Computed values

crystal	case	method	remark	result
the 180° domain wall on (010) in polar orthorhombic (Pca21) ZrO2	with the tetragonal pattern reversed and the polar layers in register, which is locally Pbca, strained across the polar axis by 0% along a and -1.5% along b	r²SCAN+rVV10	not checked against measurements	calculated band gap (of a single domain, on the supercell's k-mesh) 4.38 eV; calculated band gap (with the walls, on the supercell's k-mesh) 4.33 eV; valence band edge relative to a single domain's 0.00 eV; conduction band edge relative to a single domain's -0.05 eV
perovskite SrTiO3/SrZrO3 (111) superlattice	1 + 1 cation planes per period, cell relaxed to zero stress, P21/c	GGA-PBEsol	not checked against measurements	calculated band gap 2.73 eV
SrTiO3 (perovskite, 4 f.u. cell, 1 Zr in place of Ti)	fully relaxed, space group P1	r²SCAN+rVV10	not checked against measurements; its symmetry isn't settled	calculated band gap 2.55 eV
zinc blende AlN doped with 8.33% Cr on the cation sites	unstressed, disorder represented by a single Al44Cr4N48 quasirandom cell	HSE06 on r²SCAN+rVV10 geometries	this method missed its lab check	calculated band gap (counting any defect levels) 1.42 eV
vanadium and nitrogen co-doped monoclinic ZrO2 (P21/c) with cation-site and anion-site dopant fractions of 12.5% and 6.25% respectively	unstressed, disorder represented by a single Zr28V4O60N4 quasirandom cell	HSE	not checked against measurements	calculated band gap (counting any defect levels) 3.82 eV
Pca2₁ HfO2 with Sc on 6.25% and Ta on 6.25% of the cation sites	unstressed, disorder represented by a single Hf28Sc2Ta2O64 quasirandom cell	HSE06 on r²SCAN+rVV10 geometries	not checked against measurements	calculated band gap (counting any defect levels) 5.40 eV
polar orthorhombic (Pca21) Hf0.5Zr0.5O2	stress-free, one quasi-random Hf16Zr16O64 cell, uniform polarization reversal with oxygen crossing the cation planes, through Pbcm	HSE06 on r²SCAN+rVV10 geometries	-	calculated band gap (at the transition state) 5.69 eV
cubic rocksalt (B1) AlN with magnesium and vanadium substituting 16.7% and 8.33% of the cations, respectively	unstressed, disorder represented by a single Al36Mg8V4N48 quasirandom cell	GGA-PBEsol	the same calculation in HSE06 missed its lab check	calculated band gap (counting any defect levels) 0.59 eV
tetragonal P42/nmc Hf0.5Zr0.5O2 with Mg substituting 3.12% of the cation sites and charge-compensating vacancies on 1.56% of the O sites	polar-phase (111) in-plane lattice, ε∥ = -2%, this phase in its lowest-energy epitaxial orientation, single quasirandom Zr16Hf15MgO63 supercell	DFT-LDA	not checked against measurements; the tetragonal cell is distorted, and is tetragonal only on average	calculated band gap (counting any defect levels) 4.06 eV
HfO2, tetragonal, S.G. P42/nmc, cation sites 6.25% La and 6.25% Ta	unstressed, disorder represented by a single Hf28La2Ta2O64 quasirandom cell	GGA-PBEsol	not checked against measurements; the tetragonal cell is distorted, and is tetragonal only on average	calculated band gap (counting any defect levels) 3.82 eV
GaN (wurtzite), Ca content 12.5% and Si content 12.5% of cation sites	unstressed, disorder represented by a single Ga36Ca6Si6N48 quasirandom cell	HSE06 on r²SCAN+rVV10 geometries	this method missed its lab check	calculated band gap (counting any defect levels) 2.60 eV
anatase cell of 16 TiO2 units with 2 Ga and 1 Mo occupying Ti positions	lowest-energy configuration found, relaxed to zero stress, space group P-4m2	r²SCAN+rVV10	not checked against measurements	calculated band gap 2.64 eV
wurtzite Al0.67Sc0.33N alloyed with Y at 8.33% of the cation sites	(0001) layer under equibiaxial strain of -2%, one Al28Sc16Y4N48 special quasi-random cell, domain-wall-free polarity inversion through the h-BN-like layered structure	HSE06 on r²SCAN+rVV10 geometries	-	calculated band gap (at the transition state) 2.09 eV
wurtzite AlN with 16.7% B on the cation sublattice, the B atoms filling neighboring basal planes in turn	fully relaxed Al40B8N48 supercell	HSE	this method missed its lab check	calculated band gap (counting any defect levels) 4.63 eV
parallel-stacked bilayer GaS in the AbbA BccB configuration	stacking sequence read from the bottom up, capital letters denote anions	rev-vdW-DF2	not checked against measurements	calculated band gap 2.04 eV
GaN:Ca,Ta (8.33 and 4.17 cat%, respectively), layered hexagonal structure with the layers fixed flat	unstressed, disorder represented by a single Ga42Ca4Ta2N48 quasirandom cell	HSE06 on r²SCAN+rVV10 geometries	this method missed its lab check	calculated band gap (counting any defect levels) 2.51 eV